First-principles data

Rb5NdO4 (space group Pmmn) by r2SCAN+rVV10 shifted to the HSE06 gap → refractive index for 589 nm light polarised parallel to the a-axis 1.77, refractive index at 589 nm for light polarized along b 1.76, RI at 589 nm (along c) 1.74
C₈H₈N₂O (space group #2) by r2SCAN+rVV10 shifted to the HSE06 gap → 589 nm refractive index along an indicatrix axis inclined at 32° to a 1.53, principal refractive index at 589 nm (axis inclined 27° to c) 1.90, refractive index at 589 nm in a direction 27° from the b axis 2.17
CsCaNpCl6 (space group P-31c) by r2SCAN+rVV10 shifted to the HSE06 gap → n_o(589 nm) 1.62, RI at 589 nm (along c) 1.60
YScGeO5 (space group C2/c) by r2SCAN shifted to the HSE06 gap → refractive index at 589 nm nearly normal to the bc plane 1.87, principal refractive index at 589 nm (axis inclined 6° to c) 1.92, refractive index at 589 nm for light polarized along b 1.96
KAg₂NpCl₈ (space group #2) by r2SCAN+rVV10 shifted to the HSE06 gap → principal refractive index at 589 nm approximately along b* 1.51, refractive index at 589 nm nearly normal to the bc plane 1.99, principal refractive index at 589 nm (axis inclined 9° to c) 2.31
RbIrH₂Cl₈ (space group #2) by r2SCAN+rVV10 shifted to the HSE06 gap → refractive index at 589 nm in a direction 17° from the b axis 1.53, 589 nm refractive index along an indicatrix axis inclined at 27° to a 2.09, n(589 nm, E ⊥ ab) 2.37
C₁₆H₁₀ClN₃O₂Zn (space group #11) by r2SCAN+rVV10 shifted to the HSE06 gap → principal refractive index at 589 nm (axis inclined 41° to c) 1.59, 589 nm refractive index along an indicatrix axis inclined at 28° to a 2.11, refractive index at 589 nm for light polarized along b 2.22
Ca₂MgWO₆ (space group #87) by r2SCAN shifted to the HSE06 gap → n_o(589 nm) 2.11, RI at 589 nm (along c) 2.12
KBe₂InF₈ (space group #12) by r2SCAN shifted to the HSE06 gap → refractive index at 589 nm for light polarized along b 1.37, RI (589 nm, ⊥ bc plane) 1.37, RI at 589 nm (along c) 1.38
C₆H₄AgNO₂ (space group #14) by r2SCAN+rVV10 shifted to the HSE06 gap → 589 nm refractive index along an indicatrix axis inclined at 16° to a 1.69, refractive index at 589 nm for light polarized along b 2.00, principal refractive index at 589 nm (axis inclined 17° to c) 2.05
Rb₂Hg₃Br₈ (space group #12) by r2SCAN+rVV10 shifted to the HSE06 gap → 589 nm refractive index along an indicatrix axis inclined at 27° to a 1.82, refractive index at 589 nm for light polarized along b 1.90, principal refractive index at 589 nm (axis inclined 45° to c) 2.07
Sr2PbI6 (space group C2/m) by r2SCAN shifted to the HSE06 gap with spin–orbit coupling → principal refractive index at 589 nm (axis inclined 35° to c) 2.19, 589 nm refractive index along an indicatrix axis inclined at 43° to a 2.22, refractive index at 589 nm for light polarized along b 2.27